Computed values

According to DFT (PBEsol), ZnCdC2O6 [R-3] has a highest zone-centre vibration of the computed cell of 1395 cm⁻¹ and an energy of mixing from CdCO3 and ZnCO3 in the R-3c structure of -0.619 meV/atom.

According to DFT (PBEsol), CoAl [R-3m] has a net magnetic moment of 0.32 μB/atom.

According to DFT (r2SCAN), the neutral B_i defect in AlB2-type NbB2 [P6/mmm] (calculated in a cell of 24 atoms) has a density of states within about 0.4 eV of the Fermi level of 0.282 states/eV per atom.

In experiments on Cu (Fm-3m), the mean surface energy is 1.725 J/m². According to SevenNet-0 (machine-learned potential), the (0001) surface of hcp Cu [P63/mmc] (16.5 Å film) has a surface energy of 1.30 J/m2.

At the DFT (PBE) level, ZnSiO3 [R32] shows a shear modulus (Hill average) of 79.14 GPa, a Young's modulus (Hill average) of 210.9 GPa, an elastic constant C11 of 333.9 GPa, an elastic constant C12 of 205.0 GPa, an elastic constant C13 of 100.5 GPa and an elastic constant C33 of 406.9 GPa.

At the DFT (PBEsol) level, the P_Se defect (site 1 of 3) in Cd4ZnSe5 [I-4m2] (x_P = 10%) (remark: doubtful) shows a net spin moment of the cell of 0.351 μB and a largest spin moment on one atom of 0.078 μB.

At the SevenNet-0+D3(BJ) (machine-learned potential) level, the neutral V_Ga defect (site 5 of 5) in Ga5As3Sb2 [Cm] (30-atom supercell, elemental reference states) shows a formation energy of 0.96 eV.

According to DFT (PBEsol), the Fe_Ru defect in Ru2CoNi [Pmmm] (x_Fe = 12.5%) has a density of states within about 0.4 eV of the Fermi level of 1.316 states/eV per atom, a spin polarisation near the Fermi level of -5.75 %, a net spin moment of the cell of 7.607 μB and a largest spin moment on one atom of 2.458 μB.

At the optB88-vdW level, a MnP-type NiSi(001) slab (8.3 Å thick layer) (remark: doubtful: it includes the strain energy of another functional's geometry) shows a surface energy of 2.02 J/m2.

According to DFT (r2SCAN), the neutral V_Cu defect in 2H-GaCuO2 (32-atom supercell, elemental reference states) has a formation energy of 1.17 eV.

According to PBEsol0, a SiGe(11-20) slab [P-6m2] (5.9-Å-thick slab passivated with hydrogen) has a calculated smallest direct gap of 3.904 eV.

According to DFT (r2SCAN), the neutral Ga_As defect (site 2 of 4) in Ga5As4Sb [Cm] (calculated in a cell of 30 atoms) has a mean outward shift of the defect site's first shell of neighbours of -0.030 Å and a largest shift of a host atom of 0.074 Å.